Simulation summary

- orthorhombic BaNiSn (1 0 1) (Pnma), non-spin-polarized: r²SCAN work function 1.83 eV
- BaAlSi (P-6m2), (11-22) surface: r2SCAN+rVV10 work function 3.15 eV